First-principles data

1. clean Cu(111) compared with amorphous SiO2 with an OH density of 4.1 nm⁻², initial uptake of tetrakis(dimethylamido)hafnium after the inhibitor pivalic acid (100 Pa; a layer with a one-molecule gap in each cell wherever it stays), precursor at 10 Pa: transition-state theory on r²SCAN+rVV10 (no better than guessing on published processes) (remark: this method missed its lab check on sticking probabilities; first steps on ideal surfaces, not a film's selectivity; one patch of a glass that a learned potential made; the slab has a lower form; this approach missed its lab check on selectivity; uptake on Cu(111) is rough; uptake on SiO2 is rough) log10 of the Cu(111)/SiO2 uptake rate ratio at 250 °C -3.2